We ran DFT-r2SCAN on a freestanding (110) thin film (t = 0.42 nm) of aluminum (space group Fm-3m, No. 225) (3-atomic-layer-thick film) (remark: this method missed its lab check on elements' work functions) and found that its work function Φ is 4.27 eV.
When a freestanding (100) thin film (t = 0.69 nm) of niobium arsenide (space group I41md, No. 109) (slab of 4 atomic layers, ordered H adlayer (2.4 atoms/nm²) on the top surface) is calculated with PBEsol on rescaled r²SCAN geometries (remark: this method missed its lab check on elements' work functions), the WF (avg. of top and bottom faces) is 4.52 eV.